Computed values

At the r²SCAN+SOC level, Cu2Te2S (space group C2/m) shows an average DOS within approximately ±0.2 eV of the Fermi level of 0.429 states/eV per atom.
According to DFT (r2SCAN), ScZr2AgCu2Al3 (space group Amm2) has an average DOS within approximately ±0.2 eV of the Fermi level of 0.478 states/eV per atom.